Calculated properties

formula & symmetry & case & theory & result \\
\hline
HgSc2S4 & I-4 & at 2 GPa & PBEsol & lattice parameter a 5.448 Å; cell length c 11.23 Å; density 4.173 g/cm3; average nearest-neighbor distance 2.433 Å; Sc-site bond length averaged over the 4 nearest neighbours 2.418 Å \\
zirconium tetraiodide (ZrI4) & P2/c & at 6 GPa & HSE06@PBE & calculated electronic band gap 1.9 eV \\
HfS6Sn2 & C2/m & at 4.5 GPa & HSE06@PBE & calculated min. direct gap 1.477 eV \\
PdNiSi & P3m1 & - & revTPSS & average DOS within approximately ±0.2 eV of the Fermi level 0.415 states/eV per atom \\